According to BEEF-vdW, Sc₃CoRh₂Pt₆ (C2/m, No. 12) ((001) in-plane biaxial strain of -3.6%) has a density of states within about 0.4 eV of the Fermi energy of 0.811 states/eV per atom, a degree of spin polarisation around E_F of -15.84 % and a maximum spin magnetic moment on a single atom of 1.525 Bohr magnetons. At the DFT-PBEsol level, Sr₃Rh₇Cu₂ (R3̄m, No. 166) (external pressure of 10 GPa) shows a density of states within about 0.4 eV of the Fermi energy of 1.083 states/eV per atom. According to DFT (r2SCAN), Zr₂CrMnCo₂ (Cmcm, No. 63) ((100) in-plane biaxial strain of -1.5%) (remark: doubtful: it relaxed to a cell whose proportions differ from the given one's by over 8%) has a density of states within about 0.4 eV of the Fermi energy of 0.791 states/eV per atom, a degree of spin polarisation around E_F of -12.69 %, a maximum spin magnetic moment on a single atom of 2.962 Bohr magnetons, an energy relative to the unstrained structure of 5.575 meV atom⁻¹ and an average in-plane stress (tensile positive) of -3.708 GPa. According to DFT (r2SCAN), Hf₈Ir₄As₃P (Cm, No. 8) (constrained to the Hf₈Ni₄As₃P lattice) has a density of states within about 0.4 eV of the Fermi energy of 0.522 states/eV per atom. According to DFT-PBEsol, Ba₄Cu₈SnBiAs₆ (I4̄2m, No. 121) has a density of states within about 0.4 eV of the Fermi energy of 0.339 states/eV per atom. At the DFT-PBEsol level, Pt₆FeIr (P3̄m1, No. 164) (constrained to the Rh₆FeIr lattice) shows a density of states within about 0.4 eV of the Fermi energy of 1.220 states/eV per atom, a degree of spin polarisation around E_F of -9.38 % and a maximum spin magnetic moment on a single atom of 3.047 Bohr magnetons. At the DFT (r2SCAN) level, anticotunnite Mg₂Si (-1.6% [001] uniaxial strain) shows a density of states within about 0.4 eV of the Fermi energy of 0.153 states/eV per atom, an energy relative to the unstrained structure of 2.055 meV atom⁻¹ and a tension-positive uniaxial stress of -2.102 GPa. According to DFT (LDA), Ta₆Al₇ (R3̄m, No. 166) (-1% [112̄0] uniaxial strain) has a density of states within about 0.4 eV of the Fermi energy of 0.591 states/eV per atom. According to rev-vdW-DF2, Ge₃Sc₂Se₃Te₃ (R3m, No. 160) has a density of states within about 0.4 eV of the Fermi energy of 0.248 states/eV per atom. At the DFT-PBEsol level, Ge7Si6C3 (R3m) (at 3 GPa) shows a density of states within about 0.4 eV of the Fermi energy of 0.146 states/eV per atom. According to hybrid DFT (HSE06), Ti₃AlN₂ MAX phase has a density of states within about 0.4 eV of the Fermi energy of 0.356 states/eV per atom. According to DFT-PBEsol, Co₃Ni₃Ge₂Si₄ (Pm, No. 6) (remark: doubtful: the average over energy may be far from the value at the Fermi level itself, and can even change the other way) has a density of states within about 0.4 eV of the Fermi energy of 0.543 states/eV per atom.